At the optB88-vdW level, Zr₃HfSTe₇ (P3m1) shows a DOS within ~0.4 eV of EF of 0.315 states/eV per atom.

According to HSE06 hybrid DFT, UAs₂ (uranium diarsenide) (Pnma) (+1.2% (100) biaxial strain) has a DOS within ~0.4 eV of EF of 0.124 states/eV per atom, a spin polarisation near the Fermi level of 37.46 % and a largest on-site spin moment of 1.904 μ_B. Experimentally, unstrained UAs2 (P4/nmm) has an ordered moment of 1.6 μB (for U, 4.2 K).

At the vdW-DF2 level, ScHf2Fe9 (R-3m) (-4.5% uniaxial strain along [0001]) shows a DOS within ~0.4 eV of EF of 1.163 states/eV per atom, a spin polarisation near the Fermi level of -10.09 % and a largest on-site spin moment of 1.651 μ_B.

According to DFT (PBEsol), ZrMn2Ga3 (P4/mmm) has a DOS within ~0.4 eV of EF of 0.730 states/eV per atom and a largest on-site spin moment of 2.527 μ_B.

At the WC level, Cd₃S₂Te (P3̄m1) shows a DOS within ~0.4 eV of EF of 0.195 states/eV per atom.

According to HSE06 hybrid DFT, RuMo₂Nb₃ (Cmmm) (+1.5% (001) biaxial strain) has a DOS within ~0.4 eV of EF of 0.444 states/eV per atom.

According to r2SCAN meta-GGA, AlMo₄W₂Ti (R3̄m) (R3̄m configuration, 100% heteroatomic pairs) has a DOS within ~0.4 eV of EF of 0.768 states/eV per atom.

At the MS-PBEl level, Ni₇Co₂MoW₂ (C2/m) (-4.5% (010) biaxial strain) shows a DOS within ~0.4 eV of EF of 0.955 states/eV per atom.

At the vdW-DF2 level, Mn2IrCo2CuAl2 (P-4m2) (P-4m2 order with 100% unlike pairs) shows a DOS within ~0.4 eV of EF of 0.591 states/eV per atom, a spin polarisation near the Fermi level of 20.99 % and a largest on-site spin moment of 2.897 μ_B.

According to HSE06 hybrid DFT, PbY₆Ge₃Si₄ (P1) (-4.5% (001) biaxial strain) has a DOS within ~0.4 eV of EF of 0.313 states/eV per atom.

At the HISS level, La4AsSe7 (P-4m2) shows a DOS within ~0.4 eV of EF of 0.130 states/eV per atom.

According to DFT (PBEsol), Al₅Ni₆Si (Cmmm) has a DOS within ~0.4 eV of EF of 0.389 states/eV per atom.

According to r²SCAN+D3(BJ), Mo₃NbSe₇Te (P3m1) (-1% (0001) biaxial strain) has a DOS within ~0.4 eV of EF of 0.274 states/eV per atom, a strain energy per atom of 3.088 meV atom⁻¹ and a mean in-plane stress (negative in compression) of -2.179 GPa.

At the GFN1-xTB (tight binding) level, ordered Hf₀.₂₅Ti₀.₇₅Se₂ (C2/m) (under 2 GPa pressure) (remark: doubtful: it relaxed to a cell whose proportions differ from the given one's by over 8%) shows a DOS within ~0.4 eV of EF of 1.614 states/eV per atom.

At the r2SCAN meta-GGA level, Co7GeSi6 (P4/mmm) shows a DOS within ~0.4 eV of EF of 0.380 states/eV per atom, a spin polarisation near the Fermi level of -40.16 % and a largest on-site spin moment of 0.887 μ_B.

According to vdW-DF3-opt1, CoMoNb (Cm) (Cm atomic arrangement) has a DOS within ~0.4 eV of EF of 1.033 states/eV per atom.

According to DFT (PBEsol), Bi₈AuPt₃ (R3̄) has a DOS within ~0.4 eV of EF of 0.396 states/eV per atom.

According to DFT (PBEsol), In2Ga2Al2AsN5 (C2) has a DOS within ~0.4 eV of EF of 0.081 states/eV per atom.

According to SOGGA, Ni₅PdCo₃Fe₃ (Pmm2) (under 12 GPa pressure) has a DOS within ~0.4 eV of EF of 0.836 states/eV per atom, a spin polarisation near the Fermi level of -45.03 % and a largest on-site spin moment of 2.771 μ_B.

According to DFT (PBEsol), TaNbAu8Ag2 (P4/mmm) (+0.75% uniaxial strain along [001]) has a DOS within ~0.4 eV of EF of 0.461 states/eV per atom and a σ (uniaxial, tension positive) of 0.374 GPa.

According to r2SCAN meta-GGA, Pb₃Cu₃Se₅Te (P3m1) has a DOS within ~0.4 eV of EF of 0.567 states/eV per atom.

At the r2SCAN meta-GGA level, Ir₂MnTa (Pmmm) (-0.75% (001) biaxial strain) (remark: not the ground state) shows a DOS within ~0.4 eV of EF of 0.586 states/eV per atom, a spin polarisation near the Fermi level of 0.76 % and a largest on-site spin moment of 3.143 μ_B.

According to r2SCAN meta-GGA, Cu₃Co (Cmcm) (two-up, two-down spin sequence) has a DOS within ~0.4 eV of EF of 0.541 states/eV per atom and a largest on-site spin moment of 1.795 μ_B.

At the r2SCAN meta-GGA level, GdLa₆Se₈ (Fm3̄m) (-3.6% biaxial (001) strain at constant perpendicular cell length) shows a DOS within ~0.4 eV of EF of 0.496 states/eV per atom, a spin polarisation near the Fermi level of -0.82 %, a largest on-site spin moment of 7.113 μ_B, a strain energy per atom of 45.42 meV atom⁻¹ and a mean in-plane stress (negative in compression) of -7.560 GPa.